formula & space group & case & theory & result \\
\hline
Ag1 F4 Y1 & I4$_{1}$/amd & - & r²SCAN & electron density of states mass 0.57 m_e; effective density of conduction states at 300 K 1.1e+19 per cm³; distance to the next conduction band 2.14 eV; hole mass 10 m_e; hole density of states mass 9.6 m_e; effective density of valence states at 300 K 7.5e+20 per cm³ \\
Br8 In6 Mg1 & R$\bar{3}$ & - & r2SCAN+rVV10 & nearest neighbours (Mg–Br) 2.67 Å; nearest neighbours (In–Br) 3.02 Å \\
Ge1 Pd3 Sr1 & Imma & - & r²SCAN & mean Bader charge (Sr) 1.45 e; mean Bader charge (Pd) -0.54 e; mean Bader charge (Ge) 0.16 e \\
F8 Na6 Zn1 & Fm$\bar{3}$m & - & r²SCAN & mean Bader charge (Na) 0.90 e; mean Bader charge (Zn) 1.47 e; mean Bader charge (F) -0.86 e \\
ZnMoF5 & P21/c & - & r2SCAN+U & magnetic moment 0.4 μB/atom \\
Bi1 Cs1 Mg4 Sb2 & P4/mmm & Mössbauer hyperfine parameters of 121Sb & r2SCAN+rVV10 & isomer shift against InSb (Sb) 0.66 mm/s; quadrupole coupling (Sb) 0.63 mm/s; field gradient Vzz (Sb) -1.43 ×10²¹ V/m²; field gradient's asymmetry (Sb) 0.00 \\
Cd1 Cs2 Rb2 Sb2 & R$\bar{3}$m & - & r2SCAN+rVV10 & hole mass (in the ab plane) 1.7 m_e; hole mass (along c) 1.4 m_e \\
potassium tetrahydridozincate (K$_{2}$ZnH$_{4}$) & Pnma & - & r²SCAN & energy above hull 0.0 meV/atom; cohesive energy 2.11 eV/atom; density 2.16 g/cm³ \\
Cd6 O8 Rh1 & Fm$\bar{3}$m & - & HSE & calculated band gap 0.9 eV \\
Ge1 Si1 Sr2 Zn2 & P$\bar{6}$m2 & - & r²SCAN & electrons per atom (filled shells, Zn 3d) 10; band centre from the Fermi level (filled shells, Zn 3d) -7.65 eV; electrons per atom (filled shells, Ge 4s) 1.7; band centre from the Fermi level (filled shells, Ge 4s) -8.50 eV; electrons per atom (filled shells, Ge 4p) 4.3; band centre from the Fermi level (filled shells, Ge 4p) -2.12 eV \\
Ga3 La4 Zn1 & I4/mmm & - & r²SCAN & quadrupole coupling size (Zn) 0.480 MHz; highest NQR line (Zn) 0.144 MHz \\
As1 C2 Y4 & Cmcm & - & r²SCAN & bulk modulus 98 GPa \\